DFT results

| compound | system | functional | remark | result |
|---|---|---|---|---|
| bilayer of WSSe (Se-W-S from the bottom) over WSSe (S-W-Se from the bottom) along the sliding path from AbA BcB to AbA CaC | +2% in-plane biaxial strain, sites labeled bottom to top, uppercase for anions and lowercase for cations | DFT (LDA) | not checked against measurements | formation energy of a shear domain wall within the FK model 0.995 eV/nm; tensile domain-wall energy per unit length in the FK model 1.568 eV/nm; domain wall (DW) width (tensile type, Frenkel-Kontorova estimate) 5.95 nm |
| GaN(10-10) with each surface Ga terminated by one F and each surface N by one H | etch step *NH + HI(g) → I (on 1 Ga) + *NH-H (HI splitting its H-I bond), 0.99 nm² surface cell | r2SCAN+rVV10 | not checked against measurements | forward barrier from the adsorbed state 1.97 eV; ETS (relative to separated reactants) 1.49 eV; reverse activation energy 0.63 eV; overall energy barrier (largest rise from any state to a later one) 1.97 eV |
| Al(N(CH3)2)3 adsorbed on Al/Sc-terminated Al3Sc(111) precovered with 2.0 acac per nm² | 2.03 nm² cell, acac: acetylacetonate | rev-vdW-DF2 | this method missed its lab check on clean surfaces; the layer rearranges into a higher form than its reference, and a lower one may exist | adsorption energy E_ads (negative = bound) -1.67 eV; change in adsorption energy relative to the clean surface (positive = weaker binding) 0.37 eV |
| tetragonal (P42/nmc) ZrO2 with Sc on 12.5% of the cation sites and compensating vacancies on 3.12% of the O sites | clamped to the polar phase's (111) plane at 0% biaxial strain, in its own lowest orientation, one quasi-random Zr28Sc4O62 cell | r2SCAN+rVV10 | - | ρ 5.806 g/cm³; effective frequency of the polar lattice vibrations 227 cm⁻¹ |
| Al diffusion along the Σ7 (21-30)[0001] symmetric tilt grain boundary in hcp Ru | - | DFT (PBEsol) | the same calculation in r2SCAN missed its lab check | relative energy of substitutional Al, referenced to the most stable Al state there 0.00 eV; energy difference between the substitutional Al–vacancy pair on Ru sites and the most stable state of Al there 0.96 eV; excess energy of interstitial or interstitialcy Al over the most favorable Al state there 1.51 eV |
| free-standing (100) slab of polar orthorhombic (Pca21) Hf0.5Zr0.5O2 with 6 cation layers | spontaneous polarization along c, alternate-plane Hf/Zr ordering, 1×2 surface cell, unterminated, 2 Sm_Hf and 1 V_O in a 51 Å² cell, dopants in the central cation layers | LDA on r2SCAN+rVV10 geometries | not checked against measurements; the doped film is only metastable; includes a rearrangement of a face | solution energy of Sm taking up bixbyite Sm2O3 and giving off monoclinic HfO2 0.513 eV per Sm |
| C-type yttrium oxide | hydrogen-zirconium pair (H_i–Zr_Y), charge -1, spin 1/2, on the Y site with 6 O at a mean 2.28 Å, about C1 symmetry, nucleus: Y with 6 O at 2.25 to 2.35 Å, 3.78 Å from the atom with the most spin | hybrid DFT (HSE06) | hardly checked against measurements for such a metal; the isotropic part lacks core polarization | isotropic hyperfine constant a of yttrium-89 -3.47 MHz; A_dip(⁸⁹Y) (A∥ = A_iso + 2A_dip) -1.41 MHz |
| fluorinated monoclinic HfO2(-111), with 18.3 F per nm², after adding 6.1 HF per nm² | one impact of a neutral 50 eV Ar atom, normal incidence, impact parameters 1.12 Å to H (2.2 Å deep) and 0.58 Å to O (2.9 Å deep), slab at 0 K, depth measured from the topmost host atom, positive inward | r2SCAN molecular dynamics | the total energy wasn't well conserved; one trajectory, not a mean | projectile kinetic energy at 26 fs 48.97 eV; projectile kinetic energy at 30.2 fs 44.67 eV; projectile kinetic energy at 44.6 fs 6.25 eV; projectile kinetic energy at 51.6 fs 8.68 eV; projectile kinetic energy at 109.9 fs 0.82 eV; projectile kinetic energy at 220.5 fs 4.79 eV |